bcc Mo symmetric tilt Σ9 (114)/[1-10] GB with Hf solute, 1 solute atom per 0.84 nm²; DFT (PBEsol) (remark: only its sign in r2SCAN was checked against measurements); Rice-Wang ΔW_sep per solute, most favorable free-surface site on either side of the fracture (< 0 embrittling): 0.37 eV
Ni at the coincidence boundary between Ru (0001) and trigonal α-quartz SiO2 (0001) terminated by O, area per solute 0.82 nm², supercell with 13:4 surface cells, rotation angle 13.9°, in-plane strains in SiO2 of -0.9% and -0.9%; RPBE (remark: the same calculation in r2SCAN missed its lab check; an idealized interface, with no sites tried inside the SiO2; the fracture surfaces are metastable; the bare oxygen-rich face may have a lower form); Δ(2γ_int) per solute atom in the Rice-Wang model, solute on the Ru fracture surface (negative = embrittling): -0.58 eV
CoSi2(111) (Si-terminated)/3C-SiC(111) (Si-terminated) CSL interface with Al in place of Co, area per solute 1.10 nm², supercell with 9:13 surface cells, rotation angle 13.9°, in-plane strains in SiC of 1.5% and 1.5%; DFT (PBEsol) (remark: the same calculation in r2SCAN missed its lab check; an idealized interface, with no sites tried inside the SiC; includes a transfer of charge that parted faces wouldn't have); change in ideal work of separation per segregant atom, Rice-Wang thermodynamic model, segregant on the SiC fracture surface (negative if embrittling): -1.47 eV
Pt at the Σ5 (210)[001] symmetric tilt grain boundary in fcc Ir, one solute atom per 0.83 nm²; RPBE (remark: only its sign in r2SCAN was checked against measurements; the fracture surfaces are metastable); Rice-Wang ΔW_sep per solute, most favorable free-surface site on either side of the fracture (< 0 embrittling): -0.50 eV
Mo at the Ir(111)/TaN(0001) coincidence interface with Ta-terminated WC-type TaN, area per solute 1.02 nm², supercell with 16:13 surface cells, rotation angle 13.9°, in-plane strains in TaN of 2.7% and 2.7%; DFT (PBEsol) (remark: the same calculation in r2SCAN missed its lab check; an idealized interface, with no sites tried inside the TaN; the conductor would break within itself first); change in ideal work of separation per segregant atom, Rice-Wang thermodynamic model, segregant on the TaN fracture surface (negative if embrittling): 2.09 eV
Ag at the Mo(110)/TaN(0001) coincidence interface with Ta-terminated WC-type TaN, area per solute 1.05 nm², supercell with 15:14 surface cells, rotation angle 0.4°, in-plane strains in TaN of 1.4% and -0.7%; r2SCAN meta-GGA (remark: this method missed its lab check; an idealized interface, with no sites tried inside the TaN; the host has moments that may be an artifact); change in ideal work of separation per segregant atom, Rice-Wang thermodynamic model, segregant on the TaN fracture surface (negative if embrittling): -1.83 eV; change in ideal work of separation per unit area on solute segregation, solute remaining on the TaN surface: -0.28 J/m2
Sn segregant at the Σ3 (112)[1-10] STGB in bcc W, 1 solute atom per 0.74 nm²; RPBE (remark: only its sign in r2SCAN was checked against measurements); Rice-Wang ΔW_sep per solute, most favorable free-surface site on either side of the fracture (< 0 embrittling): -3.00 eV
Zr at the Ru(0001)/Si-terminated 3C-SiC(111) coincidence interface, area per solute 0.76 nm², supercell with 4:3 surface cells, rotation angle 30°, in-plane strains in SiC of 1.4% and 1.4%; RPBE (remark: the same calculation in r2SCAN missed its lab check; an idealized interface, with no sites tried inside the SiC; a lower, rearranged form on a fracture surface isn't counted; includes a transfer of charge that parted faces wouldn't have); change in ideal work of separation per segregant atom, Rice-Wang thermodynamic model, segregant on the SiC fracture surface (negative if embrittling): 1.52 eV